First-principles data

We ran r²SCAN on BaCu2Ga in R-3m and found that its colour CIELAB (L*) is 81, its colour CIELAB (a*) is -2, its colour CIELAB (b*) is 17 and its colour CIELAB (C*) is 17.
We ran r²SCAN on the sodium palladium silicide Na2Pd3Si in R-3m and found that its colour CIELAB (L*) is 76, its colour CIELAB (a*) is -3, its colour CIELAB (b*) is 4 and its colour CIELAB (C*) is 5.
We ran r²SCAN on Ca4Au in Fdd2 and found that its colour CIELAB (L*) is 88, its colour CIELAB (a*) is 2, its colour CIELAB (b*) is 4 and its colour CIELAB (C*) is 4.
We ran r²SCAN on Y5Cu4Al in P4/mmm and found that its colour CIELAB (L*) is 74, its colour CIELAB (a*) is 0.00, its colour CIELAB (b*) is 6 and its colour CIELAB (C*) is 6.
When the scandium cobalt phosphide ScCo4P2 in P4_2/mnm is calculated with r²SCAN, the colour CIELAB (L*) is 78, the colour CIELAB (a*) is 2, the colour CIELAB (b*) is 4 and the colour CIELAB (C*) is 4.
When the V-Cr-Al compound V4Cr3Al in P4/mmm is calculated with r²SCAN, the colour CIELAB (L*) is 79, the colour CIELAB (a*) is -1, the colour CIELAB (b*) is -4 and the colour CIELAB (C*) is 4.
We ran r²SCAN on the Hf-Zr-Rh compound HfZr6Rh2 in C2/m and found that its colour CIELAB (L*) is 81, its colour CIELAB (a*) is 0.00, its colour CIELAB (b*) is 4 and its colour CIELAB (C*) is 4.
We ran r2SCAN+rVV10 on the strontium lanthanum yttrium selenide Sr2LaYSe4 in P2/m and found that its colour CIELAB (L*) is 37, its colour CIELAB (a*) is 12, its colour CIELAB (b*) is 0.00 and its colour CIELAB (C*) is 12.
We ran r²SCAN on the Fe-Rh compound FeRh8 in I4/mmm and found that its colour CIELAB (L*) is 92, its colour CIELAB (a*) is 0.00, its colour CIELAB (b*) is 2 and its colour CIELAB (C*) is 2.
When the Rh-Pt-Zn compound Rh4Pt3Zn in C2/m is calculated with r²SCAN, the colour CIELAB (L*) is 89, the colour CIELAB (a*) is 1, the colour CIELAB (b*) is 4 and the colour CIELAB (C*) is 4.
When the hafnium cobalt boride HfCo5B2 in Immm is calculated with r²SCAN, the colour CIELAB (L*) is 80, the colour CIELAB (a*) is 0.00, the colour CIELAB (b*) is 0.00 and the colour CIELAB (C*) is 0.00.
When the calcium rhodium arsenide Ca2Rh2As in C2/c is calculated with r²SCAN, the colour CIELAB (L*) is 76, the colour CIELAB (a*) is 1, the colour CIELAB (b*) is 5 and the colour CIELAB (C*) is 5.
We ran r²SCAN on the magnesium zirconium titanium nitride MgZr2TiN in P4/mmm and found that its colour CIELAB (L*) is 76, its colour CIELAB (a*) is -1, its colour CIELAB (b*) is -1 and its colour CIELAB (C*) is 1.
When Zr4GeP in P4/mcc is calculated with r²SCAN, the colour CIELAB (L*) is 77, the colour CIELAB (a*) is 2, the colour CIELAB (b*) is 3 and the colour CIELAB (C*) is 4.
We ran r²SCAN on Cr6MnFe in P4/mmm and found that its colour CIELAB (L*) is 78, its colour CIELAB (a*) is 0.00, its colour CIELAB (b*) is 0.00 and its colour CIELAB (C*) is 0.00.
We ran r²SCAN on Heusler ScPd2Al in Fm-3m and found that its colour CIELAB (L*) is 69, its colour CIELAB (a*) is 18, its colour CIELAB (b*) is 8 and its colour CIELAB (C*) is 20.
When the Pt-Cu-Ga compound PtCuGa in C2/m is calculated with r²SCAN, the colour CIELAB (L*) is 79, the colour CIELAB (a*) is 4, the colour CIELAB (b*) is 9 and the colour CIELAB (C*) is 10.
When the lanthanum carbide La2C in Cmce is calculated with r2SCAN+rVV10, the colour CIELAB (L*) is 74, the colour CIELAB (a*) is 1, the colour CIELAB (b*) is -3 and the colour CIELAB (C*) is 3.
When the Ca-Ir compound Ca4Ir in I4_1/amd is calculated with r²SCAN, the colour CIELAB (L*) is 75, the colour CIELAB (a*) is 7, the colour CIELAB (b*) is 5 and the colour CIELAB (C*) is 8.
We ran r²SCAN on HfPtGa in P-62c and found that its colour CIELAB (L*) is 78, its colour CIELAB (a*) is 0.00, its colour CIELAB (b*) is 0.00 and its colour CIELAB (C*) is 0.00.
We ran r²SCAN on the Mg-Hf-Pd-Ag compound MgHfPdAg in F-43m and found that its colour CIELAB (L*) is 71, its colour CIELAB (a*) is 1, its colour CIELAB (b*) is 3 and its colour CIELAB (C*) is 3.
When the barium bismuth oxide Ba3Bi2O7 in I4/mmm is calculated with r²SCAN, the colour CIELAB (L*) is 35, the colour CIELAB (a*) is -6, the colour CIELAB (b*) is -16 and the colour CIELAB (C*) is 17.
When the Hf-Zr-Mo-Pt compound HfZrMoPt in P4mm is calculated with r²SCAN, the colour CIELAB (L*) is 79, the colour CIELAB (a*) is -1, the colour CIELAB (b*) is 0.00 and the colour CIELAB (C*) is 1.
We ran r²SCAN on the Ca-Sc-Ta-Ir compound CaScTaIr2 in I-4m2 and found that its colour CIELAB (L*) is 72, its colour CIELAB (a*) is -2, its colour CIELAB (b*) is 3 and its colour CIELAB (C*) is 4.